Computed values

With r2SCAN, we obtain for NaB15 (I2_12_12_1) a hole mass (along a) of 0.55 m_e, a hole mass (along c) of 0.88 m_e and a hole mass (along b) of 1.3 m_e.
Calculations on RbAs4O6I (P6/mmm) with r2SCAN+rVV10 yield a hole mass (in the ab plane) of 0.67 m_e and a hole mass (along c) of 5.6 m_e.
Calculations on RbIrCl6 (R-3m) with r2SCAN+rVV10 yield a hole mass (in the ab plane) of 42 m_e and a hole mass (along c) of 24 m_e.
With r2SCAN, we obtain for PbCuScSeS2 (Cmcm) a hole mass (along a) of 0.34 m_e, a hole mass (along c) of 1.2 m_e and a hole mass (along b) of 4.1 m_e.
With r2SCAN, we obtain for TlSrIO6 (P-31c) a hole mass (in the ab plane) of 11 m_e and a hole mass (along c) of 11 m_e.
Calculations on BaPb3Ti4O12 (Pmm2) with r2SCAN yield a hole mass (along a) of 0.48 m_e, a hole mass (along c) of 1.0 m_e and a hole mass (along b) of 6.4 m_e.
With r2SCAN+rVV10, we obtain for C2H5CuINS (P31c) a hole mass (in the ab plane) of 17 m_e and a hole mass (along c) of 0.68 m_e.
With r2SCAN+U, we obtain for Li2NiW2O8 (P-1) a hole mass (along [111]) of 1.2 m_e, a hole mass (at 18° from [1−1−1]) of 4.7 m_e and a hole mass (at 16° from [01−1]) of 12 m_e.
Calculations on SnV4O12 (C2) with r2SCAN yield a hole mass (at 19° from the normal to the bc plane) of 5.2 m_e, a hole mass (along b) of 10 m_e and a hole mass (at 19° from c) of 22 m_e.
Calculations on FrInH4 (I4_1/amd) with r2SCAN yield a hole mass (in the ab plane) of 1.6 m_e and a hole mass (along c) of 1.7 m_e.
With r2SCAN+rVV10, we obtain for C8H14AgNO5S (P-1) a hole mass (at 4° from [011]) of 1.4 m_e, a hole mass (at 24° from the normal to the ac plane) of 3.0 m_e and a hole mass (along a) of 27 m_e.
Calculations on Fe2P2O7 (P-1) with r2SCAN+U yield a hole mass (at 41° from the normal to the bc plane) of 34 m_e and a hole mass (at 39° from c) of 47 m_e.